Simulation summary

Formula, Space group, Case, Functional, Remark, Result
Zr2TaC3, I4/mmm, interstitial P, r2SCAN, with one C atom pushed out of its site, excess volume of the cell with one added P atom over the pristine cell 23.7 Å3
Ca2NaIO6, "P21/c, #14", (111) slab, r²SCAN+rVV10, -, semilocal ionization energy 7.49 eV; electron affinity Eea calculated with a semilocal XC functional 3.64 eV